{"compound": "NiMgSi", "space_group": "P4/nmm", "method": "OFR2", "enthalpy of formation [eV per atom]": -0.4}
{"compound": "Tl₂GeS", "space_group": "I4̄2d", "method": "SG4", "enthalpy of formation [eV per atom]": 0.1}
{"compound": "NiTiGe", "space_group": "P6̄2m", "method": "PET-OMat-S (machine-learned potential)", "enthalpy of formation [eV per atom]": -0.6}
{"compound": "ThCs₂BrCl₄I", "space_group": "I4mm", "method": "GGA-PBEsol", "enthalpy of formation [eV per atom]": -2.1}